Computed values

When In$_{4}$P$_{3}$N in P$\bar{4}$3m (-0.8% biaxial strain in the (001) plane) is calculated with PBE, the cell volume per atom is 23.3 Å³/atom.